Relaxed structures from a DFT study of an adlayer of PF3 on Rh(100)

They can include metastable forms and reference structures, such as a clean host or a free molecule. Learned potentials proposed many of the starting structures, and made any amorphous part.

A slab (F9P3Rh80), relaxed in rev-vdW-DF2 with the first 48 atoms held:
92
Lattice="10.7803 0 0 0 10.7803 0 0 0 25" pbc="T T F"
Rh 0 0 6
Rh 2.695 0 6
Rh 5.39 0 6
Rh 8.085 0 6
Rh 0 2.695 6
Rh 2.695 2.695 6
Rh 5.39 2.695 6
Rh 8.085 2.695 6
Rh 0 5.39 6
Rh 2.695 5.39 6
Rh 5.39 5.39 6
Rh 8.085 5.39 6
Rh 0 8.085 6
Rh 2.695 8.085 6
Rh 5.39 8.085 6
Rh 8.085 8.085 6
Rh 1.347 1.347 7.906
Rh 4.043 1.347 7.906
Rh 6.738 1.347 7.906
Rh 9.433 1.347 7.906
Rh 1.347 4.043 7.906
Rh 4.043 4.043 7.906
Rh 6.738 4.043 7.906
Rh 9.433 4.043 7.906
Rh 1.347 6.738 7.906
Rh 4.043 6.738 7.906
Rh 6.738 6.738 7.906
Rh 9.433 6.738 7.906
Rh 1.347 9.433 7.906
Rh 4.043 9.433 7.906
Rh 6.738 9.433 7.906
Rh 9.433 9.433 7.906
Rh 0 0 9.811
Rh 2.695 0 9.811
Rh 5.39 0 9.811
Rh 8.085 0 9.811
Rh 0 2.695 9.811
Rh 2.695 2.695 9.811
Rh 5.39 2.695 9.811
Rh 8.085 2.695 9.811
Rh 0 5.39 9.811
Rh 2.695 5.39 9.811
Rh 5.39 5.39 9.811
Rh 8.085 5.39 9.811
Rh 0 8.085 9.811
Rh 2.695 8.085 9.811
Rh 5.39 8.085 9.811
Rh 8.085 8.085 9.811
Rh 1.352 1.343 11.729
Rh 4.048 1.347 11.737
Rh 6.734 1.345 11.736
Rh 9.43 1.345 11.73
Rh 1.35 4.045 11.73
Rh 4.045 4.046 11.736
Rh 6.737 4.047 11.735
Rh 9.431 4.044 11.73
Rh 1.349 6.741 11.736
Rh 4.041 6.736 11.739
Rh 6.737 6.738 11.74
Rh 9.428 6.739 11.735
Rh 1.349 9.428 11.737
Rh 4.04 9.435 11.739
Rh 6.738 9.434 11.74
Rh 9.429 9.43 11.736
Rh 0 2.695 13.543
Rh 0.003 0.011 13.553
Rh 2.692 0.004 13.557
Rh 8.089 0.004 13.557
Rh 2.683 2.692 13.553
Rh 8.096 2.692 13.553
Rh 0.003 5.379 13.553
Rh 2.691 5.386 13.557
Rh 5.391 5.39 13.55
Rh 8.09 5.386 13.557
Rh 2.698 8.084 13.551
Rh 8.086 8.085 13.551
Rh 5.392 10.778 13.552
Rh 5.391 2.693 13.691
Rh 0.003 8.085 13.691
Rh 5.393 8.083 13.689
P 5.422 2.839 15.832
P 5.289 8.124 15.832
P 10.649 8.061 15.833
F 4.157 3.39 16.599
F 6.51 3.718 16.565
F 4.811 6.836 16.612
F 9.827 6.934 16.573
F 4.373 9.172 16.575
F 10.041 9.3 16.599
F 5.618 1.518 16.674
F 1.202 7.931 16.669
F 6.614 8.385 16.652

A slab (F9P3Rh80), relaxed in rev-vdW-DF2 with the first 48 atoms held:
92
Lattice="10.7803 0 0 0 10.7803 0 0 0 25" pbc="T T F"
Rh 0 0 6
Rh 2.695 0 6
Rh 5.39 0 6
Rh 8.085 0 6
Rh 0 2.695 6
Rh 2.695 2.695 6
Rh 5.39 2.695 6
Rh 8.085 2.695 6
Rh 0 5.39 6
Rh 2.695 5.39 6
Rh 5.39 5.39 6
Rh 8.085 5.39 6
Rh 0 8.085 6
Rh 2.695 8.085 6
Rh 5.39 8.085 6
Rh 8.085 8.085 6
Rh 1.347 1.347 7.906
Rh 4.043 1.347 7.906
Rh 6.738 1.347 7.906
Rh 9.433 1.347 7.906
Rh 1.347 4.043 7.906
Rh 4.043 4.043 7.906
Rh 6.738 4.043 7.906
Rh 9.433 4.043 7.906
Rh 1.347 6.738 7.906
Rh 4.043 6.738 7.906
Rh 6.738 6.738 7.906
Rh 9.433 6.738 7.906
Rh 1.347 9.433 7.906
Rh 4.043 9.433 7.906
Rh 6.738 9.433 7.906
Rh 9.433 9.433 7.906
Rh 0 0 9.811
Rh 2.695 0 9.811
Rh 5.39 0 9.811
Rh 8.085 0 9.811
Rh 0 2.695 9.811
Rh 2.695 2.695 9.811
Rh 5.39 2.695 9.811
Rh 8.085 2.695 9.811
Rh 0 5.39 9.811
Rh 2.695 5.39 9.811
Rh 5.39 5.39 9.811
Rh 8.085 5.39 9.811
Rh 0 8.085 9.811
Rh 2.695 8.085 9.811
Rh 5.39 8.085 9.811
Rh 8.085 8.085 9.811
Rh 6.743 1.347 11.737
Rh 9.427 1.347 11.738
Rh 1.343 1.353 11.73
Rh 4.046 1.352 11.73
Rh 1.349 4.043 11.736
Rh 4.044 4.041 11.735
Rh 6.734 4.048 11.738
Rh 9.436 4.049 11.739
Rh 1.348 6.737 11.736
Rh 4.044 6.739 11.735
Rh 6.735 6.732 11.738
Rh 9.436 6.731 11.739
Rh 1.343 9.427 11.729
Rh 4.046 9.429 11.73
Rh 6.743 9.433 11.737
Rh 9.427 9.433 11.737
Rh 2.695 0 13.548
Rh 2.692 2.684 13.55
Rh 8.083 5.39 13.549
Rh 2.692 8.096 13.55
Rh 0.008 0 13.555
Rh 5.382 0 13.556
Rh 8.085 0 13.554
Rh 0.007 2.688 13.554
Rh 5.384 2.687 13.554
Rh 5.392 5.39 13.555
Rh 10.777 5.39 13.556
Rh 0.007 8.092 13.554
Rh 5.383 8.093 13.554
Rh 8.085 2.695 13.689
Rh 2.695 5.39 13.694
Rh 8.085 8.085 13.689
P 8.071 2.933 15.824
P 2.81 5.401 15.839
P 8.086 7.846 15.824
F 6.898 3.71 16.541
F 6.889 7.114 16.549
F 9.266 7.084 16.546
F 9.274 3.649 16.555
F 3.48 4.191 16.6
F 3.566 6.566 16.589
F 8.032 1.629 16.712
F 1.466 5.453 16.665
F 8.104 9.15 16.713

A slab (F9P3Rh80), relaxed in rev-vdW-DF2 with the first 48 atoms held:
92
Lattice="10.7803 0 0 0 10.7803 0 0 0 25" pbc="T T F"
Rh 0 0 6
Rh 2.695 0 6
Rh 5.39 0 6
Rh 8.085 0 6
Rh 0 2.695 6
Rh 2.695 2.695 6
Rh 5.39 2.695 6
Rh 8.085 2.695 6
Rh 0 5.39 6
Rh 2.695 5.39 6
Rh 5.39 5.39 6
Rh 8.085 5.39 6
Rh 0 8.085 6
Rh 2.695 8.085 6
Rh 5.39 8.085 6
Rh 8.085 8.085 6
Rh 1.347 1.347 7.906
Rh 4.043 1.347 7.906
Rh 6.738 1.347 7.906
Rh 9.433 1.347 7.906
Rh 1.347 4.043 7.906
Rh 4.043 4.043 7.906
Rh 6.738 4.043 7.906
Rh 9.433 4.043 7.906
Rh 1.347 6.738 7.906
Rh 4.043 6.738 7.906
Rh 6.738 6.738 7.906
Rh 9.433 6.738 7.906
Rh 1.347 9.433 7.906
Rh 4.043 9.433 7.906
Rh 6.738 9.433 7.906
Rh 9.433 9.433 7.906
Rh 0 0 9.811
Rh 2.695 0 9.811
Rh 5.39 0 9.811
Rh 8.085 0 9.811
Rh 0 2.695 9.811
Rh 2.695 2.695 9.811
Rh 5.39 2.695 9.811
Rh 8.085 2.695 9.811
Rh 0 5.39 9.811
Rh 2.695 5.39 9.811
Rh 5.39 5.39 9.811
Rh 8.085 5.39 9.811
Rh 0 8.085 9.811
Rh 2.695 8.085 9.811
Rh 5.39 8.085 9.811
Rh 8.085 8.085 9.811
Rh 1.352 1.342 11.73
Rh 4.049 1.347 11.738
Rh 6.733 1.348 11.737
Rh 9.429 1.344 11.73
Rh 1.352 4.048 11.729
Rh 4.048 4.042 11.737
Rh 6.732 4.043 11.737
Rh 9.429 4.047 11.73
Rh 1.347 6.738 11.736
Rh 4.039 6.744 11.739
Rh 6.74 6.743 11.738
Rh 9.431 6.736 11.735
Rh 1.346 9.432 11.736
Rh 4.04 9.427 11.739
Rh 6.741 9.427 11.738
Rh 9.432 9.434 11.735
Rh 0.003 0.011 13.55
Rh 0 2.695 13.548
Rh 0.004 5.379 13.549
Rh 5.392 8.085 13.548
Rh 2.688 0.007 13.554
Rh 8.091 0.008 13.554
Rh 2.687 2.695 13.555
Rh 5.391 2.695 13.554
Rh 8.093 2.695 13.556
Rh 2.689 5.383 13.554
Rh 8.092 5.382 13.554
Rh 2.698 8.086 13.556
Rh 8.084 8.085 13.555
Rh 5.39 0 13.689
Rh 5.39 5.39 13.689
Rh 0 8.086 13.694
P 5.376 5.625 15.824
P 10.659 8.07 15.838
P 5.419 10.543 15.824
F 4.236 6.454 16.538
F 6.558 9.709 16.532
F 6.607 6.286 16.56
F 9.901 6.904 16.584
F 9.989 9.279 16.6
F 4.188 9.888 16.565
F 5.531 1.064 16.711
F 5.275 4.323 16.711
F 1.221 8.014 16.667

A slab (F12P4Rh80), relaxed in rev-vdW-DF2 with the first 48 atoms held:
96
Lattice="10.7803 0 0 0 10.7803 0 0 0 25" pbc="T T F"
Rh 0 0 6
Rh 2.695 0 6
Rh 5.39 0 6
Rh 8.085 0 6
Rh 0 2.695 6
Rh 2.695 2.695 6
Rh 5.39 2.695 6
Rh 8.085 2.695 6
Rh 0 5.39 6
Rh 2.695 5.39 6
Rh 5.39 5.39 6
Rh 8.085 5.39 6
Rh 0 8.085 6
Rh 2.695 8.085 6
Rh 5.39 8.085 6
Rh 8.085 8.085 6
Rh 1.347 1.347 7.906
Rh 4.043 1.347 7.906
Rh 6.738 1.347 7.906
Rh 9.433 1.347 7.906
Rh 1.347 4.043 7.906
Rh 4.043 4.043 7.906
Rh 6.738 4.043 7.906
Rh 9.433 4.043 7.906
Rh 1.347 6.738 7.906
Rh 4.043 6.738 7.906
Rh 6.738 6.738 7.906
Rh 9.433 6.738 7.906
Rh 1.347 9.433 7.906
Rh 4.043 9.433 7.906
Rh 6.738 9.433 7.906
Rh 9.433 9.433 7.906
Rh 0 0 9.811
Rh 2.695 0 9.811
Rh 5.39 0 9.811
Rh 8.085 0 9.811
Rh 0 2.695 9.811
Rh 2.695 2.695 9.811
Rh 5.39 2.695 9.811
Rh 8.085 2.695 9.811
Rh 0 5.39 9.811
Rh 2.695 5.39 9.811
Rh 5.39 5.39 9.811
Rh 8.085 5.39 9.811
Rh 0 8.085 9.811
Rh 2.695 8.085 9.811
Rh 5.39 8.085 9.811
Rh 8.085 8.085 9.811
Rh 1.348 1.345 11.735
Rh 9.433 1.345 11.735
Rh 4.043 1.35 11.735
Rh 6.738 1.35 11.735
Rh 1.348 4.049 11.736
Rh 4.042 4.037 11.736
Rh 6.738 4.037 11.736
Rh 9.432 4.048 11.736
Rh 1.347 6.735 11.735
Rh 4.043 6.741 11.735
Rh 6.738 6.741 11.735
Rh 9.433 6.735 11.735
Rh 1.348 9.439 11.736
Rh 4.042 9.427 11.736
Rh 6.739 9.427 11.736
Rh 9.432 9.439 11.736
Rh 5.39 2.696 13.547
Rh 0 5.389 13.547
Rh 5.39 8.086 13.547
Rh 0 10.779 13.547
Rh 2.692 0.003 13.553
Rh 8.088 0.003 13.554
Rh 2.698 2.692 13.554
Rh 8.082 2.692 13.554
Rh 2.692 5.393 13.554
Rh 8.088 5.393 13.553
Rh 2.698 8.082 13.553
Rh 8.082 8.082 13.554
Rh 5.39 0.004 13.689
Rh 0 2.691 13.689
Rh 5.39 5.394 13.689
Rh 0 8.081 13.689
P 0.002 2.83 15.832
P 5.389 5.256 15.832
P 10.776 8.219 15.832
P 5.394 10.646 15.832
F 9.584 3.529 16.583
F 1.181 3.565 16.581
F 4.206 4.528 16.581
F 6.583 4.549 16.583
F 1.202 8.905 16.584
F 9.606 8.966 16.581
F 4.201 9.939 16.584
F 6.578 9.918 16.58
F 5.407 1.205 16.668
F 0.023 1.49 16.668
F 5.377 6.596 16.668
F 10.741 6.879 16.668

A slab (F12P4Rh80), relaxed in rev-vdW-DF2 with the first 48 atoms held:
96
Lattice="10.7803 0 0 0 10.7803 0 0 0 25" pbc="T T F"
Rh 0 0 6
Rh 2.695 0 6
Rh 5.39 0 6
Rh 8.085 0 6
Rh 0 2.695 6
Rh 2.695 2.695 6
Rh 5.39 2.695 6
Rh 8.085 2.695 6
Rh 0 5.39 6
Rh 2.695 5.39 6
Rh 5.39 5.39 6
Rh 8.085 5.39 6
Rh 0 8.085 6
Rh 2.695 8.085 6
Rh 5.39 8.085 6
Rh 8.085 8.085 6
Rh 1.347 1.347 7.906
Rh 4.043 1.347 7.906
Rh 6.738 1.347 7.906
Rh 9.433 1.347 7.906
Rh 1.347 4.043 7.906
Rh 4.043 4.043 7.906
Rh 6.738 4.043 7.906
Rh 9.433 4.043 7.906
Rh 1.347 6.738 7.906
Rh 4.043 6.738 7.906
Rh 6.738 6.738 7.906
Rh 9.433 6.738 7.906
Rh 1.347 9.433 7.906
Rh 4.043 9.433 7.906
Rh 6.738 9.433 7.906
Rh 9.433 9.433 7.906
Rh 0 0 9.811
Rh 2.695 0 9.811
Rh 5.39 0 9.811
Rh 8.085 0 9.811
Rh 0 2.695 9.811
Rh 2.695 2.695 9.811
Rh 5.39 2.695 9.811
Rh 8.085 2.695 9.811
Rh 0 5.39 9.811
Rh 2.695 5.39 9.811
Rh 5.39 5.39 9.811
Rh 8.085 5.39 9.811
Rh 0 8.085 9.811
Rh 2.695 8.085 9.811
Rh 5.39 8.085 9.811
Rh 8.085 8.085 9.811
Rh 1.349 1.345 11.735
Rh 4.041 1.346 11.735
Rh 6.736 1.349 11.737
Rh 9.43 1.345 11.735
Rh 1.347 4.042 11.736
Rh 4.039 4.047 11.734
Rh 6.738 4.044 11.736
Rh 9.432 4.042 11.736
Rh 1.351 6.735 11.735
Rh 4.044 6.739 11.737
Rh 6.739 6.737 11.735
Rh 9.431 6.735 11.735
Rh 1.348 9.432 11.736
Rh 4.041 9.434 11.735
Rh 6.742 9.437 11.734
Rh 9.433 9.432 11.736
Rh 0 0.002 13.549
Rh 2.696 2.695 13.548
Rh 8.086 2.696 13.55
Rh -0.001 5.392 13.549
Rh 5.391 5.388 13.549
Rh 2.694 8.086 13.549
Rh 8.084 8.085 13.548
Rh 5.39 10.778 13.549
Rh 2.695 -0.001 13.558
Rh 8.085 0.001 13.558
Rh 2.695 5.391 13.558
Rh 8.085 5.39 13.558
Rh 0.001 2.698 13.685
Rh 5.392 2.693 13.684
Rh 5.388 8.083 13.684
Rh 10.779 8.088 13.685
P 10.77 2.579 15.828
P 5.276 2.761 15.827
P 0.032 7.976 15.828
P 5.477 8.185 15.827
F 4.887 1.451 16.619
F 9.675 1.723 16.576
F 1.254 2.018 16.59
F 6.573 3.128 16.648
F 4.281 3.749 16.553
F 5.797 6.87 16.64
F 1.125 7.112 16.569
F 9.549 7.427 16.601
F 4.189 8.623 16.629
F 6.509 9.136 16.55
F 10.599 3.912 16.657
F 0.221 9.309 16.652

A slab (F12P4Rh80), relaxed in rev-vdW-DF2 with the first 48 atoms held:
96
Lattice="10.7803 0 0 0 10.7803 0 0 0 25" pbc="T T F"
Rh 0 0 6
Rh 2.695 0 6
Rh 5.39 0 6
Rh 8.085 0 6
Rh 0 2.695 6
Rh 2.695 2.695 6
Rh 5.39 2.695 6
Rh 8.085 2.695 6
Rh 0 5.39 6
Rh 2.695 5.39 6
Rh 5.39 5.39 6
Rh 8.085 5.39 6
Rh 0 8.085 6
Rh 2.695 8.085 6
Rh 5.39 8.085 6
Rh 8.085 8.085 6
Rh 1.347 1.347 7.906
Rh 4.043 1.347 7.906
Rh 6.738 1.347 7.906
Rh 9.433 1.347 7.906
Rh 1.347 4.043 7.906
Rh 4.043 4.043 7.906
Rh 6.738 4.043 7.906
Rh 9.433 4.043 7.906
Rh 1.347 6.738 7.906
Rh 4.043 6.738 7.906
Rh 6.738 6.738 7.906
Rh 9.433 6.738 7.906
Rh 1.347 9.433 7.906
Rh 4.043 9.433 7.906
Rh 6.738 9.433 7.906
Rh 9.433 9.433 7.906
Rh 0 0 9.811
Rh 2.695 0 9.811
Rh 5.39 0 9.811
Rh 8.085 0 9.811
Rh 0 2.695 9.811
Rh 2.695 2.695 9.811
Rh 5.39 2.695 9.811
Rh 8.085 2.695 9.811
Rh 0 5.39 9.811
Rh 2.695 5.39 9.811
Rh 5.39 5.39 9.811
Rh 8.085 5.39 9.811
Rh 0 8.085 9.811
Rh 2.695 8.085 9.811
Rh 5.39 8.085 9.811
Rh 8.085 8.085 9.811
Rh 6.737 1.34 11.736
Rh 9.425 1.341 11.736
Rh 1.346 1.355 11.736
Rh 4.035 1.355 11.736
Rh 1.347 4.043 11.736
Rh 4.038 4.041 11.737
Rh 6.737 4.043 11.731
Rh 9.437 4.044 11.737
Rh 1.348 6.73 11.736
Rh 4.05 6.745 11.736
Rh 6.739 6.746 11.736
Rh 9.44 6.731 11.736
Rh 1.348 9.433 11.731
Rh 4.047 9.431 11.737
Rh 6.738 9.433 11.736
Rh 9.428 9.434 11.737
Rh 5.4 2.705 13.548
Rh 8.075 2.699 13.549
Rh 5.4 5.386 13.549
Rh 8.075 5.38 13.548
Rh 0.01 8.089 13.549
Rh 2.685 8.095 13.548
Rh 0.01 10.77 13.548
Rh 2.685 10.776 13.548
Rh 8.085 0.002 13.554
Rh 2.695 2.693 13.554
Rh 0 5.392 13.554
Rh 5.39 8.083 13.554
Rh 5.386 0.003 13.693
Rh 10.776 2.691 13.693
Rh 2.699 5.394 13.693
Rh 8.089 8.081 13.693
P 5.138 0.127 15.824
P 10.527 2.575 15.825
P 2.942 5.517 15.825
P 8.336 7.966 15.825
F 4.328 1.311 16.483
F 9.729 1.384 16.487
F 3.748 6.703 16.486
F 9.135 6.777 16.489
F 9.827 3.755 16.602
F 3.63 4.333 16.607
F 9.033 9.148 16.602
F 4.452 9.722 16.606
F 6.439 0.245 16.711
F 1.047 2.474 16.713
F 1.639 5.631 16.709
F 7.034 7.864 16.712

A slab (F12P4Rh80), relaxed in rev-vdW-DF2 with the first 48 atoms held:
96
Lattice="10.7803 0 0 0 10.7803 0 0 0 25" pbc="T T F"
Rh 0 0 6
Rh 2.695 0 6
Rh 5.39 0 6
Rh 8.085 0 6
Rh 0 2.695 6
Rh 2.695 2.695 6
Rh 5.39 2.695 6
Rh 8.085 2.695 6
Rh 0 5.39 6
Rh 2.695 5.39 6
Rh 5.39 5.39 6
Rh 8.085 5.39 6
Rh 0 8.085 6
Rh 2.695 8.085 6
Rh 5.39 8.085 6
Rh 8.085 8.085 6
Rh 1.347 1.347 7.906
Rh 4.043 1.347 7.906
Rh 6.738 1.347 7.906
Rh 9.433 1.347 7.906
Rh 1.347 4.043 7.906
Rh 4.043 4.043 7.906
Rh 6.738 4.043 7.906
Rh 9.433 4.043 7.906
Rh 1.347 6.738 7.906
Rh 4.043 6.738 7.906
Rh 6.738 6.738 7.906
Rh 9.433 6.738 7.906
Rh 1.347 9.433 7.906
Rh 4.043 9.433 7.906
Rh 6.738 9.433 7.906
Rh 9.433 9.433 7.906
Rh 0 0 9.811
Rh 2.695 0 9.811
Rh 5.39 0 9.811
Rh 8.085 0 9.811
Rh 0 2.695 9.811
Rh 2.695 2.695 9.811
Rh 5.39 2.695 9.811
Rh 8.085 2.695 9.811
Rh 0 5.39 9.811
Rh 2.695 5.39 9.811
Rh 5.39 5.39 9.811
Rh 8.085 5.39 9.811
Rh 0 8.085 9.811
Rh 2.695 8.085 9.811
Rh 5.39 8.085 9.811
Rh 8.085 8.085 9.811
Rh 1.35 1.345 11.735
Rh 4.042 1.346 11.735
Rh 6.741 1.344 11.735
Rh 9.434 1.348 11.737
Rh 1.351 4.046 11.735
Rh 4.044 4.042 11.737
Rh 6.74 4.044 11.735
Rh 9.433 4.043 11.736
Rh 1.346 6.739 11.737
Rh 4.039 6.735 11.735
Rh 6.737 6.737 11.736
Rh 9.43 6.735 11.735
Rh 1.347 9.433 11.736
Rh 4.04 9.435 11.735
Rh 6.737 9.432 11.736
Rh 9.429 9.436 11.735
Rh 0 -0.001 13.548
Rh 5.39 0.001 13.548
Rh 2.693 2.696 13.549
Rh 8.083 2.696 13.55
Rh 0 5.39 13.549
Rh 5.391 5.391 13.549
Rh 2.697 8.085 13.549
Rh 8.087 8.085 13.549
Rh 2.695 0 13.558
Rh 8.085 0 13.558
Rh 2.695 5.391 13.558
Rh 8.085 5.39 13.558
Rh 5.388 2.696 13.684
Rh 10.778 2.695 13.684
Rh 0.003 8.085 13.684
Rh 5.393 8.086 13.684
P 5.481 2.604 15.828
P 0.133 2.706 15.827
P 5.268 8.072 15.828
P 10.659 8.126 15.828
F 0.761 1.47 16.584
F 6.391 1.536 16.551
F 4.152 2.331 16.636
F 0.939 3.841 16.572
F 5.963 3.873 16.633
F 4.449 6.948 16.574
F 10.055 6.89 16.601
F 4.662 9.316 16.589
F 9.838 9.257 16.562
F 9.579 2.81 16.664
F 6.605 7.947 16.659
F 1.215 8.263 16.657

A slab (F15P5Rh80), relaxed in rev-vdW-DF2 with the first 48 atoms held:
100
Lattice="10.7803 0 0 0 10.7803 0 0 0 25" pbc="T T F"
Rh 0 0 6
Rh 2.695 0 6
Rh 5.39 0 6
Rh 8.085 0 6
Rh 0 2.695 6
Rh 2.695 2.695 6
Rh 5.39 2.695 6
Rh 8.085 2.695 6
Rh 0 5.39 6
Rh 2.695 5.39 6
Rh 5.39 5.39 6
Rh 8.085 5.39 6
Rh 0 8.085 6
Rh 2.695 8.085 6
Rh 5.39 8.085 6
Rh 8.085 8.085 6
Rh 1.347 1.347 7.906
Rh 4.043 1.347 7.906
Rh 6.738 1.347 7.906
Rh 9.433 1.347 7.906
Rh 1.347 4.043 7.906
Rh 4.043 4.043 7.906
Rh 6.738 4.043 7.906
Rh 9.433 4.043 7.906
Rh 1.347 6.738 7.906
Rh 4.043 6.738 7.906
Rh 6.738 6.738 7.906
Rh 9.433 6.738 7.906
Rh 1.347 9.433 7.906
Rh 4.043 9.433 7.906
Rh 6.738 9.433 7.906
Rh 9.433 9.433 7.906
Rh 0 0 9.811
Rh 2.695 0 9.811
Rh 5.39 0 9.811
Rh 8.085 0 9.811
Rh 0 2.695 9.811
Rh 2.695 2.695 9.811
Rh 5.39 2.695 9.811
Rh 8.085 2.695 9.811
Rh 0 5.39 9.811
Rh 2.695 5.39 9.811
Rh 5.39 5.39 9.811
Rh 8.085 5.39 9.811
Rh 0 8.085 9.811
Rh 2.695 8.085 9.811
Rh 5.39 8.085 9.811
Rh 8.085 8.085 9.811
Rh 1.347 1.34 11.733
Rh 4.056 1.348 11.746
Rh 9.43 1.345 11.733
Rh 6.736 1.36 11.746
Rh 1.349 4.046 11.734
Rh 4.043 4.029 11.747
Rh 6.725 4.042 11.747
Rh 9.434 4.05 11.735
Rh 1.348 6.737 11.73
Rh 4.035 6.738 11.734
Rh 6.741 6.736 11.733
Rh 9.432 6.737 11.73
Rh 1.351 9.436 11.729
Rh 4.041 9.434 11.734
Rh 6.744 9.432 11.734
Rh 9.429 9.436 11.729
Rh 0 2.693 13.534
Rh 0.003 5.391 13.547
Rh 2.695 8.085 13.546
Rh 5.39 8.084 13.533
Rh 8.086 8.08 13.546
Rh 10.778 10.779 13.546
Rh 5.39 2.695 13.564
Rh 2.689 5.393 13.551
Rh 8.088 5.395 13.551
Rh 2.692 10.775 13.55
Rh 8.09 10.777 13.551
Rh 2.691 2.693 13.692
Rh 8.089 2.697 13.692
Rh 5.388 5.394 13.692
Rh 0 8.085 13.69
Rh 5.392 10.776 13.692
P 2.28 2.544 15.801
P 8.489 2.834 15.803
P 5.236 5.797 15.802
P 10.777 8.213 15.835
P 5.523 10.369 15.803
F 1.186 1.559 16.383
F 9.586 3.81 16.391
F 4.252 6.891 16.385
F 6.49 9.263 16.39
F 8.92 1.534 16.586
F 1.838 3.839 16.586
F 6.531 6.235 16.591
F 1.241 8.829 16.585
F 9.651 9.026 16.582
F 4.219 9.945 16.582
F 10.665 6.876 16.665
F 5.973 0.76 16.756
F 3.455 2.105 16.755
F 7.312 3.277 16.753
F 4.794 4.62 16.751

A slab (F15P5Rh80), relaxed in rev-vdW-DF2 with the first 48 atoms held:
100
Lattice="10.7803 0 0 0 10.7803 0 0 0 25" pbc="T T F"
Rh 0 0 6
Rh 2.695 0 6
Rh 5.39 0 6
Rh 8.085 0 6
Rh 0 2.695 6
Rh 2.695 2.695 6
Rh 5.39 2.695 6
Rh 8.085 2.695 6
Rh 0 5.39 6
Rh 2.695 5.39 6
Rh 5.39 5.39 6
Rh 8.085 5.39 6
Rh 0 8.085 6
Rh 2.695 8.085 6
Rh 5.39 8.085 6
Rh 8.085 8.085 6
Rh 1.347 1.347 7.906
Rh 4.043 1.347 7.906
Rh 6.738 1.347 7.906
Rh 9.433 1.347 7.906
Rh 1.347 4.043 7.906
Rh 4.043 4.043 7.906
Rh 6.738 4.043 7.906
Rh 9.433 4.043 7.906
Rh 1.347 6.738 7.906
Rh 4.043 6.738 7.906
Rh 6.738 6.738 7.906
Rh 9.433 6.738 7.906
Rh 1.347 9.433 7.906
Rh 4.043 9.433 7.906
Rh 6.738 9.433 7.906
Rh 9.433 9.433 7.906
Rh 0 0 9.811
Rh 2.695 0 9.811
Rh 5.39 0 9.811
Rh 8.085 0 9.811
Rh 0 2.695 9.811
Rh 2.695 2.695 9.811
Rh 5.39 2.695 9.811
Rh 8.085 2.695 9.811
Rh 0 5.39 9.811
Rh 2.695 5.39 9.811
Rh 5.39 5.39 9.811
Rh 8.085 5.39 9.811
Rh 0 8.085 9.811
Rh 2.695 8.085 9.811
Rh 5.39 8.085 9.811
Rh 8.085 8.085 9.811
Rh 1.35 1.344 11.734
Rh 6.726 1.349 11.746
Rh 9.434 1.341 11.734
Rh 4.044 1.36 11.747
Rh 4.056 4.041 11.747
Rh 6.737 4.03 11.746
Rh 9.431 4.045 11.734
Rh 1.347 4.05 11.734
Rh 1.349 6.737 11.73
Rh 4.04 6.736 11.734
Rh 6.745 6.738 11.733
Rh 9.43 6.734 11.729
Rh 1.349 9.434 11.73
Rh 4.036 9.432 11.735
Rh 6.741 9.435 11.733
Rh 9.43 9.436 11.73
Rh 0.005 -0.001 13.546
Rh 0.001 2.695 13.533
Rh 0 5.391 13.546
Rh 2.695 8.082 13.547
Rh 5.392 8.085 13.534
Rh 8.087 8.087 13.546
Rh 5.391 2.695 13.565
Rh 2.692 5.396 13.551
Rh 8.09 5.393 13.55
Rh 2.69 10.777 13.551
Rh 8.088 10.776 13.551
Rh 2.691 2.697 13.693
Rh 8.089 2.693 13.693
Rh 5.392 5.394 13.693
Rh 0 8.085 13.691
Rh 5.388 10.776 13.693
P 8.496 2.567 15.805
P 2.289 2.832 15.804
P 5.53 5.799 15.804
P 10.664 8.081 15.837
P 5.263 10.371 15.805
F 9.604 1.605 16.395
F 1.193 3.81 16.394
F 6.508 6.895 16.393
F 4.293 9.27 16.395
F 1.855 1.531 16.586
F 8.915 3.874 16.581
F 4.23 6.234 16.585
F 10.015 6.854 16.586
F 9.887 9.228 16.59
F 6.568 9.943 16.581
F 1.227 8.152 16.662
F 4.82 0.764 16.758
F 7.325 2.116 16.758
F 3.465 3.271 16.756
F 5.969 4.623 16.756
